Computed values

At the r2SCAN+rVV10 + transition-state theory with a kT/h prefactor level, a Si dangling bond back-bonded to three O atoms near the interface of SiO2 on Si0.75Ge0.25(110) strained to Si (4.3 Å into the amorphous SiO2 from interface 2, total charge 0, reaction: Si• + HF → Si-F + H) (remark: one path at one site in one model; not checked against measurements) shows a log10 of the zero-point-corrected forward rate per second (at 125 °C) of 5.9, a log10 of the zero-point-corrected forward rate per second (at 400 °C) of 9.0, a log10 of the zero-point-corrected reverse rate per second (at 125 °C) of -9.4 and a log10 of the zero-point-corrected reverse rate per second (at 400 °C) of 0.0. According to LC-ωPBE + transition-state theory with a kT/h prefactor, a Si dangling bond (backed by three Si, a centre of the Pb family) near the interface of SiO2 on a Si(110) substrate (0.8 Å into the Si from interface 2, total charge 0, reaction: Si• + H2 → Si-H + H) (remark: one path at one site in one model; the released atom ends up bonded, not free; the same calculation in HSE06 missed its lab check) has a log10 of the zero-point-corrected forward rate per second (at 125 °C) of -1.9, a log10 of the zero-point-corrected forward rate per second (at 400 °C) of 4.4, a log10 of the zero-point-corrected reverse rate per second (at 125 °C) of 8.2 and a log10 of the zero-point-corrected reverse rate per second (at 400 °C) of 10.3. At the r2SCAN + transition-state theory with a kT/h prefactor level, a Si dangling bond (backed by three Si) near the interface of HfSiO4 on Si(001) (0.6 Å into the Si from interface 1, the upper (001) face of Si against HfSiO4, total charge 0, reaction: Si-H → bare Si + H in a nearby bond) (remark: one path at one site in one model; the same calculation in HSE06 missed its lab check) shows a log10 of the zero-point-corrected forward rate per second (at 125 °C) of -16.9, a log10 of the zero-point-corrected forward rate per second (at 400 °C) of -4.5, a log10 of the zero-point-corrected reverse rate per second (at 125 °C) of 1.8 and a log10 of the zero-point-corrected reverse rate per second (at 400 °C) of 6.6. According to HISS + transition-state theory with a kT/h prefactor, an O vacancy near the interface of SiO2 on both polar faces of 4H-SiC (0.4 Å into the amorphous SiO2 from interface 2, the C face, (000-1), of 4H-SiC against SiO2, total charge 0, reaction: Si-C + H2 → Si-H + H-C) (remark: one path at one site in one model; not checked against measurements) has a log10 of the zero-point-corrected forward rate per second (at 125 °C) of 0.9, a log10 of the zero-point-corrected forward rate per second (at 400 °C) of 6.0, a log10 of the zero-point-corrected reverse rate per second (at 125 °C) of -22.9 and a log10 of the zero-point-corrected reverse rate per second (at 400 °C) of -8.1. According to HISS + transition-state theory with a kT/h prefactor, an O vacancy near the interface of amorphous Al2O3 on amorphous InGa3Zn2O8 (2.6 Å into the amorphous InGa3Zn2O8 from interface 1, total charge 0, reaction: the O vacancy + H2 → 2 H on its cations) (remark: one path at one site in one model; not checked against measurements) has a log10 of the zero-point-corrected forward rate per second (at 125 °C) of -0.4, a log10 of the zero-point-corrected forward rate per second (at 400 °C) of 5.2, a log10 of the zero-point-corrected reverse rate per second (at 125 °C) of -4.4 and a log10 of the zero-point-corrected reverse rate per second (at 400 °C) of 2.9. According to r2SCAN + transition-state theory with a kT/h prefactor, an O vacancy in the near-interface region of amorphous Al2O3 on (001)-oriented bixbyite In2O3 (2.4 Å into the bixbyite In2O3 from interface 1, total charge +2, reaction: H in the O vacancy + H on a nearby anion → the vacancy + H2) (remark: one path at one site in one model; the reactants have a lower arrangement; not checked against measurements) has a log10 of the zero-point-corrected forward rate per second (at 125 °C) of 6.6 and a log10 of the zero-point-corrected forward rate per second (at 400 °C) of 9.4. At the HISS + transition-state theory with a kT/h prefactor level, a Si dangling bond (backed by three Si, a centre of the Pb family) near the interface of Si4O5N2 on Si(001) (0.9 Å into the Si from interface 1, total charge 0, reaction: Si-H + HF → Si-F + H2) (remark: one path at one site in one model; the reactants have a lower arrangement; not checked against measurements) shows a log10 of the zero-point-corrected forward rate per second (at 125 °C) of -5.3 and a log10 of the zero-point-corrected forward rate per second (at 400 °C) of 2.4. According to HISS + transition-state theory with a kT/h prefactor, a germanium dangling bond back-bonded to three oxygen atoms near the interface of GeO2 with Ge(001) (3.7 Å into the amorphous GeO2 from interface 2, total charge 0, reaction: Ge-H → bare Ge + H on a nearby anion) (remark: one path at one site in one model; not checked against measurements) has a log10 of the zero-point-corrected forward rate per second (at 125 °C) of -3.4 and a log10 of the zero-point-corrected forward rate per second (at 400 °C) of 3.5. According to RPBE + transition-state theory with a kT/h prefactor, a regular Si-N bond near the interface of Si3N4 on the polar faces of GaN (1.1 Å into the amorphous Si3N4 from interface 2, the N face, (000-1), of GaN against Si3N4, total charge 0, reaction: Si-N + H2 → Si-H + H-N) (remark: one path at one site in one model; the bonds that change differ from those named; not checked against measurements) has a log10 of the zero-point-corrected forward rate per second (at 125 °C) of -19.9, a log10 of the zero-point-corrected forward rate per second (at 400 °C) of -6.3, a log10 of the zero-point-corrected reverse rate per second (at 125 °C) of -12.7 and a log10 of the zero-point-corrected reverse rate per second (at 400 °C) of -2.0. According to HSE06 + transition-state theory with a kT/h prefactor, an O vacancy near the interface of amorphous SiO2 on amorphous InGaZnO4 (5.9 Å into the amorphous SiO2 from interface 2, total charge 0, reaction: Si-Si + H2O → Si-OH + H-Si) (remark: one path at one site in one model; not checked against measurements) has a log10 of the zero-point-corrected forward rate per second (at 125 °C) of -10.1, a log10 of the zero-point-corrected forward rate per second (at 400 °C) of -0.4, a log10 of the zero-point-corrected reverse rate per second (at 125 °C) of -9.0 and a log10 of the zero-point-corrected reverse rate per second (at 400 °C) of 0.2. At the RPBE + transition-state theory with a kT/h prefactor level, regular Al-O bonding site near the all-amorphous interface of Al2O3 on InGaZn4O7 (2.9 Å into the amorphous Al2O3 from interface 1, total charge 0, reaction: Al-O + H2O → Al-OH + H-O) (remark: one path at one site in one model; the bonds that change differ from those named; more than one step, with one saddle converged; not checked against measurements) shows a log10 of the zero-point-corrected forward rate per second (at 125 °C) of -1.4, a log10 of the zero-point-corrected forward rate per second (at 400 °C) of 4.7, a log10 of the zero-point-corrected reverse rate per second (at 125 °C) of 6.0 and a log10 of the zero-point-corrected reverse rate per second (at 400 °C) of 9.0. At the r2SCAN+rVV10 + transition-state theory with a kT/h prefactor level, regular Zn-O bonding site near the all-amorphous interface of HfO2 on InGaZn4O7 (1.9 Å into the amorphous InGaZn4O7 from interface 2, total charge 0, reaction: Zn-O + H2O → Zn-OH + H-O) (remark: one path at one site in one model; not checked against measurements) shows a log10 of the zero-point-corrected forward rate per second (at 125 °C) of 2.4, a log10 of the zero-point-corrected forward rate per second (at 400 °C) of 6.9, a log10 of the zero-point-corrected reverse rate per second (at 125 °C) of 8.3 and a log10 of the zero-point-corrected reverse rate per second (at 400 °C) of 10.4. At the HSE06 + transition-state theory with a kT/h prefactor level, missing O atom near the interface of an Al2O3 film on Al0.25Ga0.75N(0001) (0.8 Å into the amorphous Al2O3 from interface 1, the Ga face, (0001), of Al0.25Ga0.75N against Al2O3, total charge 0, reaction: the O vacancy + H2 → 2 H on its cations) (remark: one path at one site in one model; an end point may not be fully relaxed; more than one step, with one saddle converged; not checked against measurements) shows a log10 of the zero-point-corrected forward rate per second (at 125 °C) of 6.0 and a log10 of the zero-point-corrected forward rate per second (at 400 °C) of 9.1. At the HSE06 + transition-state theory with a kT/h prefactor level, O vacancy in the vicinity of the a-InGa3Zn2O8/a-HfO2 interface (2.5 Å into the amorphous InGa3Zn2O8 from interface 1, total charge +1, reaction: H in the O vacancy → the vacancy + H on a nearby anion) (remark: one path at one site in one model; not checked against measurements) shows a log10 of the zero-point-corrected forward rate per second (at 125 °C) of 3.9, a log10 of the zero-point-corrected forward rate per second (at 400 °C) of 7.8, a log10 of the zero-point-corrected reverse rate per second (at 125 °C) of 4.9 and a log10 of the zero-point-corrected reverse rate per second (at 400 °C) of 8.4. At the HSE06 + transition-state theory with a kT/h prefactor level, a near-interface Si dangling-bond defect (two Ge neighbors, one Si neighbor) in HfO2/SiO2/strained Si0.75Ge0.25(001) (lattice-matched in plane to Si) (0.6 Å into the Si0.75Ge0.25 from interface 4, the lower (001) face of Si0.75Ge0.25 against SiO2, total charge +1, reaction: Si-H + H on an anion → bare Si + H2) (remark: one path at one site in one model; an end point may not be fully relaxed; this method missed its lab check) shows a log10 of the zero-point-corrected forward rate per second (at 125 °C) of 8.9 and a log10 of the zero-point-corrected forward rate per second (at 400 °C) of 10.8. At the HSE06 + transition-state theory with a kT/h prefactor level, an O vacancy near the interface of monoclinic HfO2(001) on amorphous SiO2 (2.5 Å into the monoclinic HfO2 from interface 1, total charge +2, reaction: H in the O vacancy + H on a nearby anion → the vacancy + H2) (remark: one path at one site in one model; not checked against measurements) shows a log10 of the zero-point-corrected forward rate per second (at 125 °C) of -0.5, a log10 of the zero-point-corrected forward rate per second (at 400 °C) of 5.2, a log10 of the zero-point-corrected reverse rate per second (at 125 °C) of 5.2 and a log10 of the zero-point-corrected reverse rate per second (at 400 °C) of 8.6. At the HISS + transition-state theory with a kT/h prefactor level, an O vacancy near the interface of amorphous Al2O3 on amorphous In3GaZn2O8 (1.3 Å into the amorphous In3GaZn2O8 from interface 1, total charge +1, reaction: H in the O vacancy → the vacancy + H on a nearby anion) (remark: one path at one site in one model; not checked against measurements) shows a log10 of the zero-point-corrected forward rate per second (at 125 °C) of -6.4, a log10 of the zero-point-corrected forward rate per second (at 400 °C) of 1.7, a log10 of the zero-point-corrected reverse rate per second (at 125 °C) of 0.8 and a log10 of the zero-point-corrected reverse rate per second (at 400 °C) of 6.0.